Compound, Symmetry, System, Method, Remark, Result
Cu₂In₃Ga, No. 115, -, hybrid DFT (HSE06), -, DOS within ~0.4 eV of EF 0.270 states/eV per atom
Hf₅Se₆Te₄, No. 8, "2D sheet, 1-layer slab", r2SCAN+D3(BJ), -, ΔEf -1.23 eV atom⁻¹
Rh₂PtAl, No. 119, "neutral Al antisite on the Pt site (Al(Pt)), 32-atom supercell", DFT (r2SCAN), -, DOS within ~0.4 eV of EF 0.865 states/eV per atom
Cu₂Cr₃TaS₈, No. 10, "Cu-site Cd (Cd(Cu)), substitution level 1/4", N12, not the ground state, DOS within ~0.4 eV of EF 0.185 states/eV per atom; spin polarisation in the vicinity of the Fermi level -39.81 %; total spin moment ms of the cell 17 μ_B; highest spin moment of any atom 2.794 μ_B
FrMnBr₃, No. 194, -, LDA+U, not the ground state, compression modulus 20 GPa
Ag₄Cd₂Si₂SeSTe₆, No. 1, -, PET-OMAD-S (machine-learned potential), -, vt (polycrystal) 1.578 km s⁻¹; ΘD (elastic) 172.9 K
Co₃Si, No. 194, "Co-site Ti (Ti(Co)), substitution level 1/18", PET-OMat-S (machine-learned potential), -, substitution energy E_sub -0.93 eV
TiCoSi, No. 157, "Si-site W (W(Si)) (next to 6 Co and 3 Ti), substitution level 1/9", r2SCAN+rVV10+SOC, -, DOS within ~0.4 eV of EF 0.692 states/eV per atom